Simulation summary

lanthanum on hafnium's site in a stack of monoclinic HfO2(010) sandwiched between TiN(001) electrodes, monoclinic HfO2 region, 8.3 Å away from the last atomic plane of the electrode at interface 1, bonded to 7×O, 9.4×10¹³ cm⁻²
functional: r2SCAN
remark: one site in one model
defect charge state q at the Fermi level of the electrode: -1 e
number of electrons transferred from the defect to the electrode (Bader): -0.43
net Bader charge of the La atom: 2.14 e
shortest bond distance from the La atom, to a neighboring O: 2.24 Å